First-principles data

Within r2SCAN-D4//ωB97X-D3(BJ), the gas-phase protolysis Pt(acac)2 + (CH3)2NNH2 → Pt(CH3N(CH3)NH)(acac) + Hacac (Hacac: acetylacetone (enol), acac: acetylacetonate) (remark: the same calculation in ωB97M-V missed its lab check on activation energies; part of the path wasn't followed, so the barrier may be higher) is found to have a ΔH‡ (298 K, singlet path, vs. separated reactants) of 75.1 kJ/mol.
Within ωB97X-D3(BJ), the reactant complex of the gas-phase oxidative addition RhCp(CO) + HF → RhHCpF(CO) (singlet) is found to have a fluorine–hydrogen distance for the bond that the reaction cleaves of 0.93 Å, a Mayer bond order of the F–H bond broken in the reaction of 0.92, a rhodium–fluorine distance for the bond that the reaction forms of 2.35 Å, a Mayer bond order of the Rh–F bond formed in the reaction of 0.17, a rhodium–hydrogen distance for the bond that the reaction forms of 2.60 Å and a Mayer bond order of the Rh–H bond formed in the reaction of 0.00.
Within DFT-HSE06, a Rh-for-Zn substitution in wurtzite zinc(II) oxide in P63mc (charge +2, spin 1/2, about Cs symmetry, nucleus: Rh with 5 O at 1.89 to 2.05 Å, part of the defect and with the most spin) (remark: transition-metal guests' couplings missed their lab check; the orbital term is left out, and may be large) is found to have a smallest-magnitude eigenvalue of the ¹⁰³Rh hyperfine tensor A of 16.1 MHz, an intermediate-magnitude principal value of the ¹⁰³Rh hyperfine tensor of 32.4 MHz, a principal component of the ¹⁰³Rh A tensor largest in absolute value of 97.5 MHz and a core-polarization contribution to the ¹⁰³Rh Fermi-contact hyperfine term of 13.4 MHz.
CH3CH2OH(a) → CH3CHOH(a) + H(a) on the Ru(0001) surface with a preadsorbed fluorine density of 11.8 atoms/nm² (slab cell with a surface area of 1.02 nm²) was studied in r2SCAN+rVV10//rev-vdW-DF2 (remark: not checked against measurements; includes a transfer of charge that depends on the cell, and is probably overstated), where its ΔrE for separately adsorbed species equals 0.61 eV.
Within DFT-r2SCAN, an O atom (bonded to 3 Ga; 2.96 Å from the defect) at an O vacancy (charge 0; the missing O was bonded to 4 Ga; nearest metals Ga at 1.2 Å, Ga at 1.7 Å, Ga at 2.2 Å, Ga at 2.5 Å and Ga at 3.5 Å) in non-crystalline Ga2O3 (remark: such values missed their lab check; a learned potential made the glass) is found to have a C_Q(¹⁷O) of 4.48 MHz and an EFG asymmetry parameter η of 0.31.
A C atom (in CF; bonded to F, and to 4 W of the surface) of reacted CF3 (split into CF (on W) and 2 × F (on W)) on clean W(110) (adsorbed at a surface density of 0.88 × 10¹⁴ per cm²) was studied in RPBE ΔSCF on r2SCAN+rVV10 geometries (remark: not checked against measurements; other products may be lower), where its work-function-corrected C 1s binding energy shift vs. C with 4 bonded H neighbours in CH4 vapour (Φ of the adsorbate-free surface added) equals -1.57 eV.
the intermediate in the aqueous cleavage of the Si-O bond of Si(CH3)2(OH)-OSi(OH)3 (a cluster model of a low-k organosilicate) by two HF (3 further explicit waters, etchant at 1 mol/L, its parts already together, associative path; at this point: adduct) was studied in B3LYP-D4/C-PCM, where its Si–O distance to the leaving group equals 1.653 Å, its length of the new Si-F bond equals 1.806 Å and its new bond–leaving group bond angle equals 91 degrees.
Within RPBE + transition-state theory with a kT/h prefactor, a Ga dangling bond back-bonded to three As atoms near the Al2O3/In0.5Ga0.5As(110) interface (0.8 Å into the In0.5Ga0.5As from interface 2, the lower (110) face of In0.5Ga0.5As against Al2O3, total charge 0, reaction: Ga-H → bare Ga + H in a nearby bond) (remark: one path at one site in one model; the bonds that change differ from those named; not checked against measurements) is found to have a log10(kf/s⁻¹) with zero-point energy correction at 125 °C of -3.6 and a log10(kf/s⁻¹) with zero-point energy correction at 400 °C of 3.4.
Within rev-vdW-DF2 with spin-orbit coupling, 6L WS2 stacked AbA CaC AbA CaC AbA BcB (stacking order: bottom → top, anions: uppercase) (remark: not checked against measurements) is found to have a mean electrostatic potential at the atomic positions in layer 2 referenced to that in layer 1 (bottom layer counted first) of 67.9 mV, a mean electrostatic potential at the atomic positions in layer 3 referenced to that in layer 2 (bottom layer counted first) of -59.1 mV, a mean electrostatic potential at the atomic positions in layer 4 referenced to that in layer 3 (bottom layer counted first) of 59.2 mV, a mean electrostatic potential at the atomic positions in layer 5 referenced to that in layer 4 (bottom layer counted first) of -60.2 mV and a mean electrostatic potential at the atomic positions in layer 6 referenced to that in layer 5 (bottom layer counted first) of -68.5 mV.
A Fe-for-La substitution in A-type lanthana (total magnetic moment 5 μB for q = +4 and 4 μB for q = +3) was studied in HISS (remark: the same atoms are lower as another defect; may be a broken-symmetry spin state; the host itself traps this carrier about as well; this method missed its lab check), where its transition level ε(4+/3+) measured from the VBM equals 0.42 eV and its transition level ε(4+/3+) measured down from the CBM equals 5.48 eV.
Within transition-state theory on r2SCAN+rVV10, the reaction O-As(NMe2)2* + H2O → O-As(NMe2)(OH)* + HNMe2 (co-reactant's ligand exchange; following O-H* + As(NMe2)3 → O-As(NMe2)2* + HNMe2; the grafted As is bonded to one O of the surface) on OH-terminated α-cristobalite SiO2(101) with 4.9 OH nm⁻² as single silanols (A_cell = 1.63 nm²) (remark: this method missed its lab check on barriers) is found to have a decadic logarithm of the rate of passage over the barrier (s⁻¹ per empty site) starting from gas at 1 Torr and 100 °C of -1.8, a decadic logarithm of the rate of passage over the barrier (s⁻¹ per empty site) starting from gas at 1 Torr and 200 °C of -1.0, a decadic logarithm of the rate of passage over the barrier (s⁻¹ per empty site) starting from gas at 1 Torr and 300 °C of -0.5, a decadic logarithm of the rate of passage over the barrier (s⁻¹ per empty site) starting from gas at 1 Torr and 400 °C of -0.1, a base-10 log of the elementary-step rate constant, in s⁻¹, from the adsorbed initial state at 100 °C of -1.2 and a base-10 log of the elementary-step rate constant, in s⁻¹, from the adsorbed initial state at 200 °C of 1.7.
the reaction 3 MoI4(g) + 2 SiH3N(CH3)2(g) → Mo3Si(s) + SiI4(g) + 2 CH3NCH2(g) + 8 HI(g) was studied in ωB97M(2) with measured sublimation enthalpies and rev-vdW-DF2's formation energy of the solid (remark: the same calculation in ωB97M-V missed its lab check), where its enthalpy of reaction at 298 K equals -0.08 eV.
Within PBEsol ΔSCF on r2SCAN+rVV10 geometries, an N atom (in C2H6N; bonded to 2 C, and to 2 Co of the surface) of the adsorbed product of the step Ti(NMe2)4 → Ti(NMe2)3* + NMe2* on clean Co(0001) (adsorbed at a surface density of 1.19 × 10¹⁴ per cm²) (remark: its lab check passed, but had no case like this; the product may have lower forms) is found to have an EB(N 1s) (EF = 0, calibrated to one experimental line) of 398.24 eV.
The band of the rock of CH3 bonded to Si (the 3rd highest in wavenumber of 3 such; one mode per cell) at the reacting site after the step SiMe3Cl → SiMe3* + Cl* on bare TiN(100) (1.2 nm² cell) was studied in r2SCAN+rVV10 (remark: such values missed their lab check in r2SCAN+rVV10; the product may have lower forms), where its harmonic wavenumber equals 684 cm-1 and its harmonic freq. (deuterated, H → D) equals 515 cm-1.
Hf on Al's site in wurtzite AlN in P63mc (charge -1, spin 1, about Cs symmetry, nucleus: Hf with 5 N at 2.06 to 2.80 Å, part of the defect and with the most spin) was studied in DD-PBE0 on HSE06 geometries (remark: the ground state is unsure), where its local spin population from Voronoi analysis equals 0.706 electrons.
Within B2GP-PLYP-D3(BJ)//ωB97X-D3(BJ), the gas-phase dissociative ionization e⁻ + Cu(nacnac)(N2) → Cu(nacnac)⁺ + N2 + 2 e⁻ (nacnac: N,N'-dimethyl-2,4-pentanediiminato) (remark: not checked against measurements; spin-contaminated) is found to have a reaction threshold energy from thermochemistry at 0 K of 7.50 eV.
an O vacancy near the interface of an amorphous SiO2 layer on a MoS2 monolayer (within a-SiO2, 2.7 Å beyond interface 1, first shell of 2 Si) was studied in HSE06+D3(BJ) (remark: one site in one model; one charge is only metastable; this method missed its lab check; includes rebonding), where its mass-weighted structural difference between the equilibrium geometries in charge states +1 and 0 equals 20.2 amu^½ Å.
the aqueous cleavage of the Si-O bond of SiF3-OB(OH)2 (a cluster model of borosilicate glass) by acid hydrolysis with H3O⁺ (3 further explicit waters, etchant at 1 mol/L, associative path) was studied in LC-ωPBE-D3(BJ)/SMD//B3LYP-D4 (remark: this method missed its lab check; probably too high, as the hydronium must stay beside the bond), where its log10 of the Eyring rate constant per bond (s⁻¹) at 25 °C and 1 M etchant equals 1.5.
Within ωB97X-D3(BJ), the product complex of the gas-phase protolysis RhCp(CO)2 + HBr → RhBr(CO)2 + CpH (2S+1 = 1) is found to have a rhodium–carbon distance for the bond that the reaction cleaves of 2.32 Å, a Mayer bond order of the Rh–C bond broken in the reaction of 0.74, a hydrogen–bromine distance for the bond that the reaction cleaves of 5.12 Å, a Mayer bond order of the H–Br bond broken in the reaction of 0.00, a rhodium–bromine distance for the bond that the reaction forms of 2.45 Å and a Mayer bond order of the Rh–Br bond formed in the reaction of 0.72.
A Zn atom (neighbours O at 1.81, 1.86 and 2.01 Å; nearest metal In at 2.82 Å; 2.73 Å from the defect) at an O vacancy (charge +2; the missing O was bonded to 1 Ga and 2 Zn; nearest metals Zn at 2.0 Å, Ga at 2.4 Å, Zn at 2.7 Å, Zn at 2.8 Å and Ga at 3.3 Å) in amorphous In-Ga-Zn oxide (In:Ga:Zn = 2:1:3) was studied in HSE06 ΔSCF on r2SCAN geometries (remark: not checked against measurements; a learned potential made the glass; includes a lasting rearrangement of the glass; without the cell's charged background, about 0.2 eV higher per unit of positive charge), where its Zn 2p chemical shift in binding energy, referenced to the average of all Zn sites in the defect-free film equals 0.51 eV.
An I-for-Se substitution in 2H-molybdenum diselenide (at the chemical-potential limit giving the lowest formation energy, Δμ(I) = -1.06 eV, Δμ(Se) = -1.13 eV (elemental references)) was studied in r2SCAN+rVV10 with HSE06 band edges (remark: not checked against measurements), where its defect formation energy ΔHD,q (q = +1, EF = EV) equals 0.92 eV, its defect formation energy ΔHD,q (q = -1, EF = EV) equals 3.28 eV and its formation energy ΔEf with the Fermi level at the center of the bandgap equals 1.62 eV.
Mg substituting for W in amorphous W39Si23N38 (averaged over sites) was studied in DFT-r2SCAN (remark: not checked against measurements; a learned potential made the glass; only 2 sites gave a value; sites were chosen for an easy hop of the host's atom), where its ΔQ relative to W self-diffusion (ΔEm − Eb, vacancy mechanism, Eb > 0 for attraction) equals -0.80 eV.
Within transition-state theory on rev-vdW-DF2 on r2SCAN+rVV10 geometries, atomic Se (one atom) on free-standing graphene with a single-ring hexavacancy lined by 6 O atoms in place of its rim carbons (remark: not checked against measurements; the atom probably desorbs more easily than it passes; assumes that the spin changes freely; rough, by a factor of ten or more; no tunnelling) is found to have a log₁₀(k/s⁻¹) for through-sheet barrier crossing from the landing site at 25 °C of -12.5 and a log₁₀(k/s⁻¹) for through-sheet barrier crossing from the landing site at 400 °C of 1.7.
An In atom (bonded to 5 O; 3.42 Å from the defect) at an O vacancy with one H 2.5 Å away (charge -1; as H on metal; the missing O was bonded to 3 In; the metals nearest to the vacant site are In at 1.7 Å, In at 2.0 Å, In at 2.5 Å, In at 3.3 Å and In at 4.0 Å) in non-crystalline In2O3 was studied in DFT-r2SCAN (remark: not checked against measurements; a learned potential made the glass; it may ionize in a larger cell; metals trap two of the electrons, and in HSE06 such forms are almost never as stable as charge +1; without the cell's charged background, about 0.2 eV higher per unit of positive charge; with the core hole its sign may differ), where its initial-state contribution to the In 1s binding energy shift from the average over In atoms in the defect-free film equals -0.39 eV and its defect-induced initial-state shift in the In 1s binding energy of the same atom equals -0.09 eV.
Within r2SCAN molecular dynamics, one impact of a neutral 50 eV Ar atom on bare (0001) surface of β-Si3N4 in a reconstructed form (at 75° polar incidence onto a 0 K slab, trajectory passing 1.55 Å from N 0.5 Å below the top and 1.64 Å from Si 0.9 Å below the top, evaluated at the projectile's force maximum) (remark: one trajectory, not a mean) is found to have a net force on the projectile of 14.1 eV/Å, a nearest-neighbour projectile–N separation dNN of 1.88 Å, a projectile depth below the topmost host atom (negative if above) of -0.99 Å and an E_kin,proj of 43.51 eV.
Within optB86b-vdW on r2SCAN geometries, Sb on Cu's site in CuAl2 in I4/mcm (rich limits set by the pure elements or spontaneous vacancies, ignoring other compounds) (remark: not checked against measurements) is found to have a Sb impurity formation energy in the Cu-rich limit, referenced to bulk Sb of 2.13 eV and a Sb impurity formation energy in the Al-rich limit, referenced to bulk Sb of 1.65 eV.
An Ir-for-Zr substitution in monoclinic zirconium dioxide in P21/c (charge +1, spin 1, about C1 symmetry, nucleus: Zr with 7 O at 2.02 to 2.37 Å, 3.43 Å from the atom with the most spin) was studied in PBEsol on HSE06 geometries (remark: the ground state is unsure), where its local spin population from Voronoi analysis equals 0.005 electrons.
Cu2Lu in Imma was studied in r2SCAN with spin–orbit coupling + Boltzmann transport (remark: the same calculation in r2SCAN missed its lab check), where its phonon-limited electrical resistivity along a at 373 K equals 17.0 μΩ cm, its phonon-limited electrical resistivity along b at 373 K equals 28.5 μΩ cm, its phonon-limited electrical resistivity along c at 373 K equals 36.1 μΩ cm and its directionally averaged electron-phonon resistivity at 373 K equals 24.6 μΩ cm.
a free-standing (111) film of 6 cation layers cut from polar orthorhombic (Pca21) Hf0.5Zr0.5O2 (polar axis c, Hf and Zr in alternate planes, with 1 × (OH⁻ added on the positive face and H⁺ added on the negative face), doped with 1 Si for Hf per 45 Å² cell, dopants in the outermost cation layer at the polarization's negative face) was studied in r2SCAN on r2SCAN+rVV10 geometries (remark: the same calculation in r2SCAN+rVV10 missed its lab check; includes a lasting rearrangement of the host), where its E_seg(Si) relative to a mid-film site (negative means segregation is preferred) equals -1.439 eV per Si.
Within HSE06-D3(BJ)//r2SCAN+rVV10, the reaction Hf* + 4 F* + SiCl4(g) → Hf vacancy + HfF3Cl(g) + SiFCl3(g) at a top Hf atom (originally bonded to 6 F) on (-111) HfF4 (1.78 nm² slab cell) (remark: r2SCAN+rVV10 missed its lab check on which materials etch) is found to have a ΔE_rxn per atom removed (overall reaction) of 2.48 eV.
Within r2SCAN molecular dynamics, a primary knock-on carbon atom in silicon carbide in P63mc (single 22.6 eV recoil event, 4H structure, one of the nonequivalent lattice sites, 4-fold coordinated by Si, 192-atom simulation cell, T = 0 K, initial velocity ~3° from directly away from a bonded atom, at 68° to a nearest-neighbor direction and 112° to the c-axis, aimed 1.6 Å wide of the Si atom 3.2 Å ahead) is found to have a PKA displacement at t = 2.36 fs of 0.44 Å, a PKA displacement at t = 3.55 fs of 0.66 Å, a PKA displacement at t = 4.77 fs of 0.87 Å, a PKA displacement at t = 7.33 fs of 1.29 Å, a PKA displacement at t = 10.92 fs of 1.78 Å and a PKA displacement at t = 16.38 fs of 2.36 Å.
Within r2SCAN-D4//ωB97X-D3(BJ), the product complex of the vapor-phase ligand redistribution In(C2H5)(CH3)2 + Zn(C2H5)2 → In(C2H5)2(CH3) + Zn(C2H5)(CH3) (2S+1 = 1) (remark: not checked against measurements) is found to have a relative enthalpy ΔH at 298 K (isolated reactants taken as zero) of -37.9 kJ/mol.